Calculated properties

Formula	Space group	Case	Functional	Remark	Result
L12 Ni₃Fe	-	Ca_Fe, 1 of 8 replaced	r²SCAN	doubtful: it includes the strain energy of another functional's geometry	energy of substitution 1.78 eV
BeCdZnTe3	P3m1	neutral Te-on-Cd antisite, 24-atom cell, from the pure elements	HSE06	-	E_f 2.69 eV
Ta₂CrFe	Fm3̄m, No. 225	neutral V_Ta, 32 atoms per supercell	optB86b-vdW	-	N(E) within ~0.4 eV of EF 0.862 states/eV per atom; largest single-site spin moment (m_max) 0.001 μ_B
Nb₂Ru(101̄0) slab	P3̄m1, No. 164	3.9 Å thick film	r²SCAN	-	calculated VBM–CBM gap 0.00 eV
SnSiO4	Cmmm	Ge substituting for Si, 1 in 4	r²SCAN	-	calculated maximum bandgap in the neighbourhood of the Fermi energy 2.650 eV; calculated energy of the lowest unoccupied state relative to the highest occupied state 2.650 eV
LaRuIn	P31m	neutral In-on-Ru antisite (next to 6 In and 3 La), 27-atom cell, from the pure elements	PBEsol	-	E_f -0.29 eV
MgHgSn₂P₄	I4̄, No. 82	In_Sn (site 2 of 2), 1 of 8 replaced	TM	-	calculated maximum bandgap in the neighbourhood of the Fermi energy 0.779 eV; calculated energy of the lowest unoccupied state relative to the highest occupied state 0.000 eV
antiperovskite Ca3SnO	Pm-3m	As substituting for Sn, 1 in 8	r²SCAN	doubtful	total magnetization of the cell 0.254 μ_B; largest single-site spin moment (m_max) 0.006 μ_B
Ni₂Co₃Cu₃Al₈	Amm2, No. 38	-	EAM (force field)	-	highest Γ-point phonon frequency of the simulation cell 336.4 cm-1
Y₃Cu₂Al	P4/mmm, No. 123	-	r²SCAN	-	volume 21.7 Å³/atom
Ti6Cu5Al	P4mm	neutral Cu vacancy (site 1 of 5), 48-atom cell	r2SCAN+rVV10	-	N(E) within ~0.4 eV of EF 0.543 states/eV per atom
LaYPt₂(010) slab	Amm2, No. 38	3.8 Å thick film	HSE06	doubtful: it includes the strain energy of another functional's geometry	specific surface energy 1.06 J/m²